Relaxed structures from a DFT study of a free-standing (0001) film of 6 cation layers cut from wurtzite (P63mc) GaN; 2×2 cell, with 4 × (NH2⁻ added on the positive face and H⁺ added on the negative face) per 35 Å² cell

They can include metastable forms, forms that only their symmetry keeps from distorting, and reference structures, such as a clean host or a free molecule. Many lattices were held, and may come from another functional. Learned potentials proposed many of the starting structures, and made any amorphous part.

A film (24 Ga, 12 H and 28 N atoms), relaxed in r2SCAN+rVV10:
64
Lattice="6.3693 0 0 3.1847 5.516 0 0 0 31.1" pbc="T T F"
H 3.194 1.864 7.016
H 6.379 1.864 7.016
H 4.787 4.622 7.016
H 7.971 4.622 7.016
N 3.195 1.863 8.04
N 6.379 1.863 8.04
N 4.787 4.621 8.04
N 7.972 4.621 8.04
Ga 1.602 0.944 8.697
Ga 4.787 0.944 8.697
Ga 3.195 3.702 8.697
Ga 6.379 3.702 8.697
N 1.6 0.943 10.6
N 4.785 0.943 10.6
N 3.193 3.701 10.6
N 6.377 3.701 10.6
Ga 3.193 1.862 11.31
Ga 6.377 1.862 11.31
Ga 4.785 4.62 11.31
Ga 7.97 4.62 11.31
N 3.192 1.86 13.214
N 6.376 1.86 13.214
N 4.784 4.618 13.214
N 7.969 4.618 13.214
Ga 1.599 0.941 13.917
Ga 4.784 0.94 13.917
Ga 3.192 3.698 13.917
Ga 6.376 3.699 13.917
N 1.598 0.941 15.822
N 4.782 0.94 15.822
N 3.19 3.698 15.822
N 6.374 3.699 15.822
Ga 3.19 1.859 16.524
Ga 6.374 1.86 16.524
Ga 4.782 4.618 16.524
Ga 7.967 4.617 16.524
N 3.19 1.858 18.429
N 6.373 1.861 18.429
N 4.781 4.619 18.429
N 7.967 4.616 18.429
Ga 1.596 0.942 19.132
Ga 4.783 0.938 19.132
Ga 3.19 3.696 19.132
Ga 6.373 3.7 19.132
N 1.594 0.948 21.036
N 4.785 0.938 21.037
N 3.193 3.696 21.037
N 6.371 3.706 21.036
Ga 3.193 1.853 21.734
Ga 6.368 1.869 21.735
Ga 4.776 4.627 21.735
Ga 7.97 4.611 21.734
N 3.243 1.726 23.615
N 6.28 1.982 23.615
N 8.02 4.484 23.615
N 4.688 4.74 23.615
H 2.064 0.013 23.952
H 4.206 1.819 23.953
H 6.841 2.771 23.952
H 8.982 4.577 23.953
H 6.576 1.131 24.084
H 2.652 2.409 24.08
H 4.983 3.889 24.084
H 7.429 5.167 24.08

A film (24 Ga, 12 H and 28 N atoms), relaxed in r2SCAN+rVV10:
64
Lattice="6.3693 0 0 3.1847 5.516 0 0 0 31.1" pbc="T T F"
H 3.181 1.82 7.022
H 6.366 1.82 7.022
H 4.774 4.578 7.022
H 7.958 4.578 7.022
N 3.181 1.82 8.045
N 6.366 1.82 8.045
N 4.774 4.578 8.045
N 7.958 4.578 8.045
Ga 1.589 0.901 8.703
Ga 4.774 0.901 8.703
Ga 3.181 3.659 8.703
Ga 6.366 3.659 8.703
N 1.588 0.899 10.607
N 4.773 0.899 10.607
N 3.181 3.657 10.607
N 6.365 3.657 10.607
Ga 3.181 1.819 11.319
Ga 6.365 1.819 11.319
Ga 4.773 4.577 11.319
Ga 7.958 4.577 11.319
N 3.179 1.815 13.223
N 6.364 1.815 13.223
N 4.772 4.573 13.224
N 7.956 4.573 13.224
Ga 1.587 0.895 13.928
Ga 4.772 0.895 13.928
Ga 3.179 3.653 13.928
Ga 6.364 3.653 13.928
N 1.585 0.892 15.833
N 4.769 0.892 15.833
N 3.176 3.65 15.833
N 6.361 3.65 15.833
Ga 3.177 1.811 16.536
Ga 6.361 1.811 16.536
Ga 4.768 4.569 16.536
Ga 7.953 4.569 16.536
N 3.176 1.809 18.441
N 6.361 1.809 18.441
N 4.766 4.567 18.441
N 7.951 4.567 18.441
Ga 1.584 0.889 19.143
Ga 4.768 0.889 19.143
Ga 3.173 3.647 19.143
Ga 6.358 3.647 19.143
N 1.579 0.886 21.048
N 4.764 0.886 21.048
N 3.174 3.644 21.048
N 6.359 3.644 21.048
Ga 3.167 1.801 21.748
Ga 6.351 1.801 21.748
Ga 4.77 4.559 21.748
Ga 7.955 4.559 21.748
N 3.262 1.755 23.631
N 6.447 1.755 23.631
N 4.678 4.513 23.631
N 7.863 4.513 23.631
H 3.688 2.614 23.989
H 6.873 2.614 23.989
H 4.254 5.372 23.99
H 7.439 5.372 23.99
H 2.362 1.614 24.078
H 5.547 1.614 24.078
H 5.58 4.371 24.076
H 8.765 4.371 24.076
